Calculated properties

Sr2InPO6 in Fm-3m, (110) surface plane, 8.2 Å thick film by DFT-PBEsol → electron affinity (EA) 4.99 eV